Simulation summary

strontium titanium tin oxide (Sr₂TiSnO₆) (space group I4/m)
functional: DFT (PBE)
unit cell dimension a: 5.650 Å
length of lattice vector c: 8.105 Å
crystallographic density Dx: 5.620 g cm⁻³
mean distance to the closest neighbouring atom: 2.117 Å
minimum distance from Sn to its nearest neighbors: 2.070 Å
distance from Sn to its farthest first-shell neighbor: 2.073 Å

tin platinum selenide (Sn₂PtSe₆) (space group P3̄m1), uniaxial [112̄0] strain of -2.4%
functional: DFT (LDA)
volume: 22.9 Å³/atom

Ge5 Si1 Sn2 (space group P3m1), [112̄0]–[11̄00] shear strain: +3.38%
functional: DFT (PBEsol)
E_strained − E_unstrained: 3.307 meV atom⁻¹
σ_shear: 1.206 GPa

Ge2 O8 Ti1 Zr1 (space group P2), (001) biaxial strain, ε = +0.75%
functional: mBJ
calculated minimum vertical band gap: 3.849 eV